Task: estimate the r2SCAN meta-GGA result for LaMgCoIn4 [P4/mmm].
Answer: bulk modulus B 67 GPa

Q: What does DFT (PBE) give for HoWN3 [C2/c] (spin-paired calculation) (remark: 4f levels left out)?
A: The computed smallest valence-to-conduction band separation at the same k-point is 2.35 eV.

Task: estimate the r2SCAN+rVV10 result for TlCdSbTe3 [R3m].
Answer: E_f -0.30 eV/atom

Task: estimate the r2SCAN meta-GGA result for Os2SbAsTe2 [P-1].
Answer: mean atomic volume 21.4 Å3/atom

Task: estimate the a study of an altermagnet's splitting in HSE06 (with r2SCAN+U+rVV10's k-mesh correction) result for CoIBr [I212121].
Answer: mean AM spin splitting at the HSE06 level 0.089 eV

Task: estimate the r2SCAN meta-GGA result for RbPt4Tl [Cmmm].
Answer: E_f -0.17 eV/atom

Q: What does r2SCAN meta-GGA give for V4Al [I4/mmm] (spin-paired calculation)?
A: The shear modulus is 46 GPa and the Young's modulus of elasticity is 127 GPa.

Task: estimate the r2SCAN+rVV10 result for ZnGaAsTe [Pmm2].
Answer: magnetic moment per atom 0.00 μB/atom

Q: What does r2SCAN meta-GGA give for KCaSb [P4/nmm]?
A: The E_f is -0.99 eV/atom.

Q: What does r2SCAN meta-GGA give for Lu4BiO4Br [Imma]?
A: The mass density is 9.60 g/cm^3, the energy above the convex hull of competing phases is 9 meV/atom and the cohesion energy is 6.28 eV/atom.

Task: estimate the r2SCAN meta-GGA result for Ba4N2Te [P2/m].
Answer: magnetic moment per atom 0.00 μB/atom

Task: estimate the r2SCAN meta-GGA result for BaPtS [P63/mmc].
Answer: mean atomic volume 23.7 Å3/atom

Q: What does r2SCAN meta-GGA give for V3Te2 [I4/mmm]?
A: The computed bandgap energy is 0.00 eV.

Q: What does r2SCAN+rVV10 give for GdBiBr6 [R3] (remark: the magnetic order is undecided)?
A: The magnetic moment per atom is 0.88 μB/atom.

Task: estimate the r2SCAN meta-GGA result for NiMnCr2O6 [R3].
Answer: E_f -2.08 eV/atom

Task: estimate the r2SCAN meta-GGA result for Co2BeSi2 [P-4c2].
Answer: mass density 5.60 g/cm^3, energy above the convex hull of competing phases 196 meV/atom, cohesion energy 4.75 eV/atom and DOS(EF) 0.08 per eV per atom

Task: estimate the DFT (PBEsol) result for U2PtC2 [I4/mmm].
Answer: mass density 15.39 g/cm^3 and DOS(EF) 1.82 per eV per atom

Q: What does r2SCAN meta-GGA give for Ce3TlN [Pm-3m]?
A: The E_f is -0.95 eV/atom.

Task: estimate the r2SCAN meta-GGA result for CaThF5 [P212121].
Answer: mass density 5.74 g/cm^3, energy above the convex hull of competing phases 200 meV/atom and cohesion energy 5.77 eV/atom

Q: What does r2SCAN meta-GGA give for U3Hf9Re2 [P63/mmc]?
A: The mass density is 14.98 g/cm^3, the energy above the convex hull of competing phases is 218 meV/atom, the cohesion energy is 6.25 eV/atom and the DOS(EF) is 1.41 per eV per atom.

Q: What does r2SCAN meta-GGA give for MnFe2GaN4 [I-42m]?
A: The E_f is -0.28 eV/atom.

Task: estimate the r2SCAN meta-GGA result for TaNiIr2 [Cmcm].
Answer: magnetic moment per atom 0.16 μB/atom

Task: estimate the DFT (PBE) result for Ti2B2C [R-3m].
Answer: bulk modulus B 249 GPa

Task: estimate the r2SCAN meta-GGA result for SiO2 [P21].
Answer: magnetic moment per atom 0.00 μB/atom

Task: estimate the r2SCAN meta-GGA result for ScB2N3 [Cmc21].
Answer: computed smallest valence-to-conduction band separation at the same k-point 1.49 eV

Task: estimate the r2SCAN meta-GGA result for Re3N [P-6m2].
Answer: magnetic moment per atom 0.00 μB/atom

Task: estimate the r2SCAN meta-GGA result for Y5Sc3O12 [P-1].
Answer: shear modulus 82 GPa and Young's modulus of elasticity 211 GPa

Task: estimate the r2SCAN+U fit to orders result for FeThI5Br [Cc] (transition: Curie).
Answer: Curie-Weiss temperature from energy mapping -2 K

Q: What does r2SCAN meta-GGA give for RbPt4P [C2/m] (no spin)?
A: The mean atomic volume is 21.2 Å3/atom.

Task: estimate the r2SCAN+rVV10 result for K3NiO3 [C2/m].
Answer: mass density 3.13 g/cm^3, energy above the convex hull of competing phases -32 meV/atom and cohesion energy 3.71 eV/atom

Task: estimate the r2SCAN meta-GGA result for Y6Co6Ni16Al [Fm-3m].
Answer: mass density 7.52 g/cm^3, energy above the convex hull of competing phases 26 meV/atom, cohesion energy 4.81 eV/atom and DOS(EF) 0.47 per eV per atom

Q: What does r2SCAN meta-GGA give for tetragonal YOF [P4/nmm]?
A: The bulk modulus B is 136 GPa.